DFT results

Formula	Space group	Method	Remark	Result
orthorhombic NiNbTe₅	Cmcm	HSE06+SOC	-	Seebeck coefficient at zero doping and T = 300 K 0 uV/K; Seebeck coefficient at zero doping and T = 600 K 0 uV/K; Seebeck coefficient at zero doping and T = 900 K -2 uV/K
tetragonal ZnSb₂O₆	P4₂/mnm	r2SCAN+SOC	-	Seebeck coefficient at zero doping and T = 900 K -668 uV/K
Ca3AsP	P21/c	HSE06+SOC	-	intrinsic Seebeck coefficient along the second most conductive axis at 900 K -161 uV/K
rhombohedral NdRbTe₂	R3̄m	hybrid DFT (HSE06)	-	Seebeck tensor component S_aa at 900 K without doping -68 uV/K
orthorhombic PbCN₂	Pnma	r2SCAN+SOC	-	Seebeck coefficient at zero doping and T = 900 K -237 uV/K
Cu2ZrTe3	C2/m	r2SCAN+SOC	The undoped crystal's own electrons and holes change the coefficient by 10 μV/K or more up to 10¹⁹ per cm³ at 300 K, up to 10²⁰ at 600 K and up to 10²⁰ at 900 K, and the second set's often at heavier doping and lower temperature too. Those values, of which some even have their sign reversed, hang on the overlap, and on giving electrons and holes the same relaxation time. r2SCAN can close a real gap. HSE06 gives these bands a gap of 0.19 eV	undoped Seebeck coefficient along the third-best conducting direction at 300 K 5 uV/K
BiSb3S6	P21/m	r2SCAN+SOC	The undoped crystal's own electrons and holes change the coefficient by 10 μV/K or more up to 10¹⁹ per cm³ at 900 K, and the second set's often at heavier doping and lower temperature too. Those values hang on the gap, and on giving electrons and holes the same relaxation time. r2SCAN usually makes a gap too narrow. HSE06 gives these bands a gap of 1.24 eV	undoped Seebeck coefficient along the third-best conducting direction at 900 K -98 uV/K
orthorhombic Ir₂TaScSb₂	Pmn2₁	HSE06+SOC	-	Seebeck coefficient at zero doping and T = 600 K 2 uV/K
BiGa2S4	P4/nnc	r2SCAN+SOC	-	Seebeck tensor component S_aa at 900 K without doping 396 uV/K; undoped thermopower at 900 K with ∇T along c 298 uV/K
tetragonal Ti₂Y₂O₅Se₂	I4/mmm	HSE06+SOC	-	Seebeck tensor component S_aa at 600 K without doping 6 uV/K
Sn3O4	P42/mbc	r2SCAN+SOC	-	Seebeck coefficient at zero doping and T = 900 K -652 uV/K
monoclinic In₂Te₂S	C2/m	r2SCAN+SOC	-	undoped thermopower at 600 K with ∇T along the direction of best electrical conduction -522 uV/K